We ran vdW-DF3-opt2 on Pb2GeHgTe4 (space group Cmmm) and found that its DOS near EF (about ±0.2 eV) is 0.369 states/eV per atom. We ran DFT-PBEsol on SiTe3 (space group P4/mmm) (remark: doubtful) and found that its DOS near EF (about ±0.2 eV) is 0.483 states/eV per atom and its mean Fermi velocity ⟨vF⟩ is 9.487 10⁵ m/s. When In4V2Ca (space group I4/mmm) (using the CaTi2In4 cell parameters) is calculated with DFT-PBEsol, the DOS near EF (about ±0.2 eV) is 0.765 states/eV per atom, the spin polarization around the Fermi energy is -13.11 % and the maximum spin magnetic moment on a single atom is 0.623 μB. When L12 Pt3Ge (space group Pm-3m) is calculated with DFT-PBEsol, the DOS near EF (about ±0.2 eV) is 0.378 states/eV per atom, the mean Fermi velocity ⟨vF⟩ is 3.315 10⁵ m/s, the GH is 56.15 GPa, the VRH Young's modulus is 156.3 GPa, the elastic modulus C11 is 300.1 GPa and the elastic modulus C12 is 210.4 GPa. We ran r2SCAN+rVV10 on NiAgCu6 (space group P2/m) and found that its DOS near EF (about ±0.2 eV) is 0.347 states/eV per atom. When Mn2IrCo2PdGa2 (space group P-4m2) (at 4 GPa) is calculated with DFT (LDA), the DOS near EF (about ±0.2 eV) is 0.469 states/eV per atom, the spin polarization around the Fermi energy is 37.69 % and the maximum spin magnetic moment on a single atom is 3.103 μB. When WCrF6 (space group R-3) is calculated with DFT-PBEsol (remark: doubtful: a missing or small moment may come from starting with too little spin, or none), the DOS near EF (about ±0.2 eV) is 0.983 states/eV per atom, the spin polarization around the Fermi energy is -33.20 % and the maximum spin magnetic moment on a single atom is 3.446 μB. When ordered InAs0.25Sb0.75 (space group I222) is calculated with DFT-r2SCAN, the DOS near EF (about ±0.2 eV) is 0.392 states/eV per atom. When ZnPd3Sr2Ge4 (space group P-4m2) (uniaxially strained by -1% along [001]) is calculated with DFT-r2SCAN, the DOS near EF (about ±0.2 eV) is 0.411 states/eV per atom, the strain energy per atom is 0.311 meV atom⁻¹ and the uniaxial normal stress (compression negative) is -0.745 GPa. When Cr6Ni3Pt (space group Amm2) (at 8 GPa) is calculated with DFT-r2SCAN, the DOS near EF (about ±0.2 eV) is 1.059 states/eV per atom. When Ni2PtCo3Fe2 (space group Pmm2) is calculated with DFT-HSE06 (remark: doubtful: it relaxed to a cell whose proportions differ from the given one's by over 8%), the DOS near EF (about ±0.2 eV) is 0.251 states/eV per atom, the spin polarization around the Fermi energy is -25.66 % and the maximum spin magnetic moment on a single atom is 3.409 μB. We ran DFT-PBEsol on Ga5N4P (space group I-4m2) and found that its DOS near EF (about ±0.2 eV) is 0.050 states/eV per atom. When AgOsTaO6 (space group P312) (+2% equibiaxial strain in (0001)) is calculated with DFT-HSE06, the DOS near EF (about ±0.2 eV) is 0.114 states/eV per atom, the spin polarization around the Fermi energy is 100 % and the maximum spin magnetic moment on a single atom is 1.765 μB. When Co7Ag (space group P-6m2) is calculated with BEEF-vdW, the DOS near EF (about ±0.2 eV) is 0.777 states/eV per atom, the spin polarization around the Fermi energy is -64.15 % and the maximum spin magnetic moment on a single atom is 1.695 μB. We ran DFT-r2SCAN on Zn6CuRuSr2 (space group C2/m) (+1% equibiaxial strain in (001)) and found that its DOS near EF (about ±0.2 eV) is 0.406 states/eV per atom, its strain energy per atom is 0.952 meV atom⁻¹ and its mean in-plane normal stress in the tension-positive convention is 0.710 GPa. When Ga2Cr5Ti (space group P-4m2) is calculated with revTPSS, the DOS near EF (about ±0.2 eV) is 0.757 states/eV per atom. When ordered Ta0.2Nb0.8Ru (space group P2/m) (uniaxially strained by +1.6% along [001]) is calculated with vdW-DF-cx, the DOS near EF (about ±0.2 eV) is 0.677 states/eV per atom. We ran DFT-r2SCAN on WV6 (space group R-3) (using the Ta6W cell parameters) and found that its DOS near EF (about ±0.2 eV) is 1.979 states/eV per atom. We ran rev-vdW-DF2 on ordered VSi0.5Ge0.5 (space group Pmmm) (using the Ti2SiGe cell parameters) and found that its DOS near EF (about ±0.2 eV) is 0.956 states/eV per atom and its mean Fermi velocity ⟨vF⟩ is 3.688 10⁵ m/s. We ran DFT-HSE06 on CuNi5 (space group P-6m2) (-0.75% equibiaxial strain in (0001)) and found that its DOS near EF (about ±0.2 eV) is 0.300 states/eV per atom, its spin polarization around the Fermi energy is -27.38 % and its maximum spin magnetic moment on a single atom is 1.064 μB. When Li7Nb (space group Fm-3m) is calculated with DFT-PBEsol (remark: doubtful: a missing or small moment may come from starting with too little spin, or none), the DOS near EF (about ±0.2 eV) is 1.575 states/eV per atom. We ran DFT (LDA) on Sn6Ag2AuPd (space group P2) (uniaxially strained by -1.6% along [100]) and found that its DOS near EF (about ±0.2 eV) is 0.397 states/eV per atom. When ordered Sc3Te0.5Se0.5 (space group Amm2) ((001) plane strained biaxially by +3%, remaining dimensions unchanged) is calculated with DFT-HSE06 (remark: doubtful: the average over energy may be far from the value at the Fermi level itself, and can even change the other way), the DOS near EF (about ±0.2 eV) is 0.858 states/eV per atom. We ran DFT-r2SCAN on Ti2AlN (space group P63/mmc) (+1.6% uniaxial strain along [0001]) and found that its DOS near EF (about ±0.2 eV) is 0.458 states/eV per atom, its strain energy per atom is 2.751 meV atom⁻¹ and its uniaxial normal stress (compression negative) is 4.205 GPa. When Cu2ThSb2 (space group P-3m1) is calculated with DFT (LDA), the DOS near EF (about ±0.2 eV) is 0.132 states/eV per atom. When In2Pt2Mg3 (space group R-3m) (using the Mg3Ni2In2 cell parameters) is calculated with DFT-HSE06, the DOS near EF (about ±0.2 eV) is 0.230 states/eV per atom, the GH is 38.42 GPa, the VRH Young's modulus is 105.1 GPa, the elastic modulus C11 is 237.0 GPa, the elastic modulus C12 is 171.2 GPa and the elastic modulus C13 is 63.57 GPa. We ran rMS-RPBEl on HfTiTa2Si4 (space group Pmmm) and found that its DOS near EF (about ±0.2 eV) is 0.479 states/eV per atom. When VAu (space group P4/mmm) (-1.5% uniaxial strain along [001]) is calculated with PBEsol+SOC, the DOS near EF (about ±0.2 eV) is 1.360 states/eV per atom and the mean Fermi velocity ⟨vF⟩ is 3.152 10⁵ m/s. We ran DFT-PBEsol on NiAuSb4 (space group P4/mmm) and found that its DOS near EF (about ±0.2 eV) is 0.387 states/eV per atom. We ran revTPSS on anti-CdI2-type Ti2O (uniaxially strained by -0.5% along [0001]) and found that its DOS near EF (about ±0.2 eV) is 0.343 states/eV per atom and its mean Fermi velocity ⟨vF⟩ is 4.016 10⁵ m/s. When CuEr2O4 (space group I4/mmm) is calculated with DFT-PBEsol, the DOS near EF (about ±0.2 eV) is 0.698 states/eV per atom, the spin polarization around the Fermi energy is -86.65 % and the maximum spin magnetic moment on a single atom is 2.851 μB. When GaNi6Mn (space group P4/mmm) (uniaxially strained by -1.6% along [001]) is calculated with LAK, the DOS near EF (about ±0.2 eV) is 0.420 states/eV per atom, the spin polarization around the Fermi energy is -26.91 % and the maximum spin magnetic moment on a single atom is 3.714 μB.